SCAN+rVV10 predicts that SnGe5SeTe5 (Pm) (remark: doubtful: it includes the strain energy of another functional's geometry) has an E_form of -0.08 eV/atom.
SOGGA predicts that C8H5ClN4 (P-1) (remark: doubtful: it includes the strain energy of another functional's geometry) has an E_form of 0.03 eV/atom.
DFT (LDA) predicts that Cd2ZnS3 (Cc) has a calculated direct gap E_g,dir of 1.115 eV.
MACE-MPA-0+D3(BJ) (machine-learned potential) gives ZrW2O8 (P-3m1) a lowest q = 0 optical phonon frequency ν_opt (minus sign if imaginary) of 45.67 cm⁻¹.
PBEsol+DMFT predicts that MgMn7S4Se4 (P3m1) (on the lattice of MgZn7S4Se4) has a largest screened d-shell local moment in the paramagnetic phase of 4.744 Bohr magnetons and a highest instantaneous on-site magnetic moment of the d electrons of 4.770 Bohr magnetons.
PBEsol+DMFT predicts that MoW3S7Te (P3m1) has a calculated bandgap of 0.34 eV.
MACE-MPA-0 (machine-learned potential) predicts that La6Sn3N2 (I4/mmm) has a lowest q = 0 optical phonon frequency ν_opt (minus sign if imaginary) of 29.72 cm⁻¹.
SevenNet-l3i5 (machine-learned potential) gives YSc5AlN7 (R3m) (remark: without LO-TO splitting) a highest Γ-point phonon frequency of 713 cm⁻¹.
DFT-r2SCAN predicts that cadmium germanium nitride (R-3m) has a ρ of 5.392 g cm⁻³, an average nearest-neighbor distance of 1.869 Å, a lattice parameter a of 3.660 Å, a unit cell dimension c of 16.97 Å and a ⟨d_NN⟩ (Ge site, 2-fold coordination) of 1.692 Å.
DFT-PBEsol gives Ti2TaVGe2 (Immm) a density of states within about 0.2 eV of the Fermi energy of 0.556 states/eV per atom.
LAK predicts that thallium lead iodide (Cmcm) (+3.6% (001) biaxial strain) has an orientationally averaged effective hole mass (harmonic average) of 0.828 m0.
DFT-PBEsol predicts that GaIn3N3As (P3m1) has a volume per atom of 17.0 Å^3/atom.